Computed values

| Crystal | Space group | Case | Functional | Remark | Result |
|---|---|---|---|---|---|
| orthorhombic ordered VGe0.25Sn0.75 | Amm2 | - | HLE17 | - | density of states within about 0.2 eV of the Fermi energy 1.296 states/eV per atom |
| Al3BAs4 | Pmm2 | - | DFT-HSE06 | - | calculated lowest direct bandgap 1.492 eV |
| orthorhombic RhPtCuAl | Pmmm | - | DFT-r2SCAN | - | average volume per atom 13.3 Å^3/atom |
| hexagonal CsCuTe | P-6m2 | - | DFT-PBEsol | doubtful | one-third of the trace of the high-frequency dielectric tensor 8.043; mean κ_lat (T = 300 K) 2.250 W/m-K; lattice thermal conductivity perpendicular to the c axis at 300 K 2.653 W/m-K; c-axis component of the lattice thermal conductivity tensor at 300 K 1.444 W/m-K; mean phonon thermal conductivity κ_ph at 300 K, excluding phonon-isotope scattering 2.262 W/m-K; orientationally averaged refractive index in the long-wavelength limit 2.836 |
| B4N2PAs | P3m1 | - | r2SCAN-L | - | calculated lowest direct bandgap 0.625 eV |
| trigonal V3WGa2C2 | P3m1 | - | DFT-r2SCAN | - | density of states within about 0.2 eV of the Fermi energy 0.540 states/eV per atom |
| Y2FeZnC | P4/mmm | +1.2% uniaxial strain along [110] | DFT-r2SCAN | without LO-TO splitting | top zone-centre optical mode 719 1/cm |
| trigonal Ge6SiC | P3m1 | (0001) in-plane biaxial strain of -1.5% | PET-OMAD-S (machine-learned potential) | - | lowest zone-centre optic mode frequency (negative when imaginary) 46.21 1/cm |
| NiAs-type titanium monosulphide | - | -3.6% [1-100] uniaxial strain | DFT-HSE06 | - | lowest zone-centre optic mode frequency (negative when imaginary) 254.1 1/cm |
| SrCu2Al3 | P6/mmm | on the lattice of SrAg2Al3 | DFT-HSE06 | - | calculated bandgap 0.00 eV |
| BaCaB2O5 | C2 | - | SevenNet-0 (machine-learned potential) | without LO-TO splitting | top zone-centre optical mode 1294 1/cm |
| cubic ordered W0.375Mo0.625 | Im-3m | - | DFT-PBEsol | - | average volume per atom 15.5 Å^3/atom |
| GaAl4P5 | I-4m2 | - | TPSS | doubtful | average electron effective mass 0.33 mₑ |
| tetragonal VAu4 | I4/mmm | - | DFT-r2SCAN | - | average volume per atom 16.6 Å^3/atom |
| tetragonal Zr3Cu2 | I4/mmm | under an applied pressure of 4 GPa | DFT-PBEsol | without LO-TO splitting | top zone-centre optical mode 242 1/cm |
| trigonal Pb4Hg2Se5Te | P-3m1 | - | DFT-PBEsol | - | density of states within about 0.4 eV of the Fermi energy 0.211 states/eV per atom; Voigt–Reuss–Hill shear modulus 18.65 GPa; VRH-averaged elastic modulus E 50.44 GPa; elastic stiffness coefficient c11 80.89 GPa; elastic stiffness coefficient c12 46.06 GPa; elastic stiffness coefficient c13 45.28 GPa |